{"compound": "AgAs2In3S2", "space_group": "P-4m2", "method": "r2SCAN+rVV10", "distance between the nearest indium and sulfur atoms [Å]": 2.52, "distance between the nearest silver and sulfur atoms [Å]": 2.54, "distance between the nearest indium and arsenic atoms [Å]": 2.61}